HSE06 gives trigonal Cd2OCl2 (P-3m1, no. 164) a calculated Eg (direct) of 2.52 eV.
HSE06 gives rhombohedral CsRbO (R-3m, no. 166) a calculated Eg (direct) of 2.09 eV.
HSE06 gives Hg2PdCl7 (P-1) a calculated Eg (direct) of 0.87 eV.
HSE06 predicts that InAlS3 (P61) has a calculated Eg (direct) of 3.55 eV, a D_calc of 3.29 g cm⁻³ and a formation energy ΔEcp relative to the most competing phases of -16 meV/atom.
HSE06 gives rhombohedral HfGeN2 (R3m, no. 160) a calculated Eg (direct) of 2.61 eV.
HSE06 gives defect chalcopyrite CdIn2Se4 (I-4) a calculated Eg (direct) of 1.85 eV. Experiment gives it a smallest direct gap of 1.49 eV (β, absorption edge).
HSE06+D3 predicts that β-digallium triselenide has a calculated Eg (direct) of 2.19 eV, a D_calc of 5.26 g cm⁻³ and a formation energy ΔEcp relative to the most competing phases of -29 meV/atom. Experimentally, it has a band gap of 1.98 eV (β, 300 K, electrical).
HSE06 gives monoclinic K2CdSiO4 (P21, no. 4) a calculated Eg (direct) of 4.52 eV.
HSE06 gives tetragonal Ag4O(SeO4) (I-4, no. 82) a calculated Eg (direct) of 0.90 eV.
HSE06 gives trigonal InGaSe3 (P-3m1, no. 164) a calculated Eg (direct) of 0.78 eV.
r²SCAN+U predicts that NaNi3O6 (Cmcm) has a calculated Eg (direct) of 0.99 eV.
HSE06 predicts that monoclinic BaAsS3 (P21/c, no. 14) has a calculated Eg (direct) of 2.71 eV.
r2SCAN predicts that rhombohedral Ca2BiI (R-3m, no. 166) has a calculated Eg (direct) of 1.67 eV.
HSE06 predicts that hexagonal lithium aluminum oxide (P63mc, no. 186) has a calculated Eg (direct) of 8.35 eV.
r²SCAN+D4 gives trigonal titanic sulfate (P-3, no. 147) a calculated Eg (direct) of 2.89 eV.
HSE06 predicts that rhombohedral BaAg4S3 (R-3m, no. 166) has a calculated Eg (direct) of 0.74 eV.